Q: What does PET-MAD-S 1.6+D3(BJ) (machine-learned potential) give for a 2D sheet of Zn2PI?
A: The ΔEf is -0.38 eV atom⁻¹.

Task: estimate the GGA-PBEsol result for VNbO4 (I-4m2).
Answer: ΔEf -2.56 eV atom⁻¹

Task: estimate the HSEsol result for a sheet of MoS2 (two layers, parallel, S over S).
Answer: conduction band minimum below the vacuum level 4.01 eV

Task: estimate the HSE06@PBE result for a 2D sheet of InGaSSe (bilayer, 180° twist, Se above a hollow site) (remark: doubtful).
Answer: conduction band minimum below the vacuum level 4.43 eV

Q: What does SCAN give for HfTiV2C2N2 (P4/mmm) (1:1 superlattice) (remark: doubtful: it includes the strain energy of another functional's geometry)?
A: The ΔEf is -1.08 eV atom⁻¹.

Q: What does GGA-PBE give for tungsten tetraboride (WB4) (Immm)?
A: The DOS near EF (about ±0.4 eV) is 0.104 states/eV per atom.

Q: What does revPBE+D3(BJ) give for Cd4Zn2Se3S3 (Pc) (2:2 superlattice) (remark: doubtful: it includes the strain energy of another functional's geometry)?
A: The ΔEf is -0.61 eV atom⁻¹.

Q: What does GGA-PBEsol give for Cs2CdPbBr3Cl3 (R-3m) (2:2 superlattice)?
A: The atomic volume is 34.0 Å³/atom.

Task: estimate the GGA-PBE result for TaRuRhCo (Pmmm).
Answer: atomic volume 14.0 Å³/atom

Q: What does GLLB-SC give for ordered SnSe0.5S1.5 (C2)?
A: The electron band mass is 0.39 m_0.

Task: estimate the LDA result for a sheet of TaS2 (two layers, turned 180°, S over Ta).
Answer: work function 6.27 eV

Task: estimate the GGA-PBE result for MoN (P63/mmc).
Answer: DOS near EF (about ±0.4 eV) 0.400 states/eV per atom

Q: What does GGA-PBE give for cubic strontium hafnate?
A: The computed bandgap is 3.81 eV.
As measured, SrHfO3 (Pm-3m) has a band gap of 6.1 eV (cubic perovskite).

Task: estimate the GFN1-xTB (tight binding) result for TiMoS4 (P-6m2) (remark: doubtful: it relaxed to a cell whose proportions differ from the given one's by over 8%).
Answer: atomic volume 17.6 Å³/atom

Task: estimate the r²SCAN+SOC result for HfSnH4 (R-3m) (remark: doubtful: it includes the strain energy of another functional's geometry).
Answer: ΔEf 0.06 eV atom⁻¹

Q: What does LDA give for a 2D sheet of molybdenum diselenide (MoSe2) (bilayer, 180° twist, Se above a hollow site)?
A: The conduction band minimum below the vacuum level is 3.95 eV.

Q: What does WC give for a sheet of C?
A: The work function is 4.32 eV.

Q: What does rev-vdW-DF2 give for NbMoSSeTe2 (P3m1) (2:2 superlattice)?
A: The ΔEf is -0.61 eV atom⁻¹.

Q: What does SCAN give for a 2D sheet of niobium diselenide (NbSe2) (bilayer, one layer rotated by 180°, Se directly above Se)?
A: The work function is 5.67 eV.

Task: estimate the r²SCAN result for LaCoNiGe2 (P4/nmm) (1:1 superlattice).
Answer: DOS near EF (about ±0.4 eV) 0.734 states/eV per atom, spin polarisation in the vicinity of the Fermi level -12.15 % and largest atomic spin magnetic moment 1.041 μB

Task: estimate the GGA-PBEsol result for ordered Sr0.5Ca0.5 (Pmmn) (2:2 superlattice).
Answer: atomic volume 45.9 Å³/atom

Task: estimate the r²SCAN+rVV10 result for a 2D sheet of cadmium fluoride (CdF2) (remark: doubtful: it includes the strain energy of another functional's geometry).
Answer: ΔEf -2.31 eV atom⁻¹

Q: What does rVV10 give for a 2D sheet of WSeTe (parallel-stacked bilayer with Te in the hollow position) (remark: doubtful)?
A: The conduction band minimum below the vacuum level is 4.54 eV.

Q: What does r²SCAN+rVV10 give for a 2D sheet of WSSe?
A: The computed Eg^dir is 1.944 eV.

Q: What does LDA (VWN) give for a 2D sheet of bismuth sulfide (Bi2S3) (bilayer, one layer rotated by 180°, S directly above S)?
A: The computed bandgap is 0.85 eV.

Task: estimate the GGA-PBE result for Pb2ZrRuO6 (R3m).
Answer: lattice parameter a 5.763 Å, c 14.28 Å, ρ 8.520 g/cm^3, nearest-neighbor distance averaged over all atoms 2.126 Å and average distance d_avg from Pb to the 3 nearest atoms 2.614 Å

Q: What does PET-OMAD-S+D3(BJ) (machine-learned potential) give for LiGaSeS (P2/m) (1:1 superlattice)?
A: The ΔEf is -0.92 eV atom⁻¹.

Task: estimate the rSCAN result for a 2D sheet of platinum dioxide (PtO2) (two monolayers stacked with a 180° twist, oxygen above deeper-lying oxygen).
Answer: conduction band minimum below the vacuum level 5.64 eV

Task: estimate the GGA-PBEsol result for Cs2MgCdBr6 (P-3m1) (1:1 superlattice).
Answer: ΔEf -1.62 eV atom⁻¹

Q: What does GGA-PBE give for CdMnO2 (P3m1) (remark: not the ground state; doubtful: it includes the strain energy of another functional's geometry)?
A: The ΔEf is -1.11 eV atom⁻¹.

Q: What does GGA-PBEsol give for Ti2Nb2Si3Pd (Pmmm)?
A: The atomic volume is 14.8 Å³/atom.

Q: What does GGA-PBE give for PdAs2 (C2/c) (remark: doubtful: the k-points may have missed a band edge, or a crossing of bands)?
A: The electron band mass is 0.20 m_0.